compound & system & theory & remark & defect-induced O 1s BE shift in the initial-state approximation (one atom, 5.0 Å from the defect center) [eV] \\
\hline
a-SiO$_2$/a-InGaZnO$_4$ stack (model 2) & O vacancy with added 2 H (charge +2; 1.1 Å into the amorphous SiO2 from the interface; nearest its centre are H at 1.3 Å, In at 1.4 Å and O at 1.6 Å) in a stack & PBEsol on HSE06 geometries & atoms' shifts narrowly missed their lab check; one small model of the interface & 0.65 \\